Simulation summary

r2SCAN on HSE06 geometries predicts that substitutional La on the Hf site complexed with substitutional Zr on the Hf site in monoclinic hafnium oxide (charge +1, spin 1, about C1 symmetry, nucleus: O with 1 Zr at 2.09 Å, 2 Hf at 2.11 to 2.25 Å and 1 O at 2.29 Å, 2.29 Å from the atom with the most spin) (remark: in a test radical the isotropic part was over 25% off the all-electron value) has a ¹⁷O A<sub>iso</sub> of -34.4 MHz and a ¹⁷O anisotropic HFCC A<sub>aniso</sub> (A∥ = A<sub>iso</sub> + 2A_aniso) of -32.5 MHz.